crystal & case & functional & remark & total adsorption energy of the two co-adsorbed reactants (negative for exothermic adsorption) [eV] & reaction energy ΔE$_r$ (free reactants → free products) [eV] & ΔE$_{rxn}$ (separated reactants → separated products, best site found) [eV] & reaction energy from separated reactants to adsorbed products [eV] & desorption energy E$_{des}$ of both gas-phase products [eV] \\
\hline
amorphous SiO$_2$ slab carrying 4.1 F atoms per nm² of surface & etch step (*O)SiF3 + HF(g) + HF(g) → *OH + HF(g) + SiF4(g) (HF breaking the last Si-O back bond, with a second HF as the proton's relay; once the site has reacted with 1 HF), initial coordination shell of the reacting Si: 3 F at 1.56, 1.57 and 1.57 Å plus 1 O at 1.61 Å, scissile bond 1.61 Å, supercell area 1.45 nm² & HSE06-D3(BJ)//r²SCAN+rVV10 & not checked against measurements; one patch of a glass that a learned potential made; one site of one small amorphous model; the surface is metastable, as it has a lower form & -0.60 & -0.18 & -0.23 & -0.83 & 0.64 \\